Computed values

Calculations on Sn4OsAs4 in P1, No. 1 with DFT (r2SCAN) yield a volume per atom of 24.3 Å3/atom.